DFT results

ZrPdAs (space group Pmmn) | DFT-r2SCAN | average interband ε₂ between 800 and 2500 nm 28
Rh4Pt5Zn (space group P4/mmm) | DFT-r2SCAN | average interband ε₂ between 800 and 2500 nm 81
Mg12Ga6Al (space group R-3) | DFT-r2SCAN | average interband ε₂ between 800 and 2500 nm 94
CoAl2 (space group I4/mmm) | DFT-r2SCAN | average interband ε₂ between 800 and 2500 nm 14
Ca2AlSi2 (space group Immm) | DFT-r2SCAN | average interband ε₂ between 800 and 2500 nm 15
YScGe (space group P-62m) | DFT-r2SCAN | average interband ε₂ between 800 and 2500 nm 15
MgZrNiPt (space group F-43m) | DFT-r2SCAN | average interband ε₂ between 800 and 2500 nm 53
La2Ir4GeSb3 (space group P-4m2) | DFT-r2SCAN | average interband ε₂ between 800 and 2500 nm 23